Calculated properties

## β-Ga2O3 (space group C2/m) doped with 6.3×10²⁰ cm⁻³ Mo substituting for 1.67% of the Ga, ordered neutral dopants, site CN = 6 (O neighbors), undoped-host lattice (r2SCAN), w/o SOC
LAK on r2SCAN geometries results
remark: not checked against measurements
calculated mean energy of the lowest majority-spin impurity band in the gap (above the valence band edge): 2.19 eV
calculated bottom of the lowest majority-spin impurity band in the gap (above the valence band edge): 2.19 eV
calculated top of the lowest majority-spin impurity band in the gap (above the valence band edge): 2.19 eV
filling of the lowest majority-spin impurity band in the gap: 100 %
share on Mo of the lowest majority-spin impurity band in the gap: 82 %
share on Mo's neighbors of the lowest majority-spin impurity band in the gap: 9 %

## 4H-SiC:Ga (P63mc, [Ga] = 3.0×10²¹ cm⁻³, 6.25% of C sites), ordered neutral h-site dopants, 4 Si neighbors, undoped-host lattice (r2SCAN), site sym. 3m, w/o SOC
DFT (r2SCAN) results
remark: not checked against measurements; another form is close in energy, and other methods may prefer it; the valence band edge is ill-defined
calculated mean energy of the lowest majority-spin impurity band in the gap (above the valence band edge): 0.87 eV
calculated bottom of the lowest majority-spin impurity band in the gap (above the valence band edge): 0.45 eV
calculated top of the lowest majority-spin impurity band in the gap (above the valence band edge): 2.31 eV
filling of the lowest majority-spin impurity band in the gap: 97 %
share on Ga of the lowest majority-spin impurity band in the gap: 33 %
share on Ga's neighbors of the lowest majority-spin impurity band in the gap: 27 %

## 4H-SiC (P63mc) with Al on 6.25% of the C sites (3.0×10²¹ cm⁻³), periodic array of neutral dopants, site beside 4 Si (hexagonal), at the undoped r2SCAN lattice, site symmetry 3m, no spin-orbit coupling
LAK on r2SCAN geometries results
remark: not checked against measurements; another form is close in energy, and other methods may prefer it
calculated mean energy of the lowest majority-spin impurity band in the gap (above the valence band edge): 0.45 eV
calculated bottom of the lowest majority-spin impurity band in the gap (above the valence band edge): -0.27 eV
calculated top of the lowest majority-spin impurity band in the gap (above the valence band edge): 1.13 eV
filling of the lowest majority-spin impurity band in the gap: 100 %
share on Al of the lowest majority-spin impurity band in the gap: 20 %
share on Al's neighbors of the lowest majority-spin impurity band in the gap: 35 %

## 4H-SiC:Al (P63mc, [Al] = 1.3×10²¹ cm⁻³, 2.78% of C sites), periodic supercell, dopant charge state q = 0, k site next to 4 Si, undoped r2SCAN cell parameters, site point group 3m, SOC not included
TASK on r2SCAN geometries results
remark: not checked against measurements; another form is close in energy, and other methods may prefer it
calculated mean energy of the lowest majority-spin impurity band in the gap (above the valence band edge): 0.80 eV
calculated bottom of the lowest majority-spin impurity band in the gap (above the valence band edge): 0.49 eV
calculated top of the lowest majority-spin impurity band in the gap (above the valence band edge): 1.23 eV
filling of the lowest majority-spin impurity band in the gap: 100 %
share on Al of the lowest majority-spin impurity band in the gap: 21 %
share on Al's neighbors of the lowest majority-spin impurity band in the gap: 33 %

## C2/m β-Ga2O3 with 4.17% Mo-for-Ga substitution (1.6×10²¹ dopants per cm³), ordered neutral dopants, site CN = 6 (O neighbors), undoped-host lattice (r2SCAN), w/o SOC
DFT (r2SCAN) results
remark: not checked against measurements
calculated mean energy of the lowest majority-spin impurity band in the gap (above the valence band edge): 2.33 eV
calculated bottom of the lowest majority-spin impurity band in the gap (above the valence band edge): 2.29 eV
calculated top of the lowest majority-spin impurity band in the gap (above the valence band edge): 2.36 eV
filling of the lowest majority-spin impurity band in the gap: 100 %
share on Mo of the lowest majority-spin impurity band in the gap: 82 %
share on Mo's neighbors of the lowest majority-spin impurity band in the gap: 9 %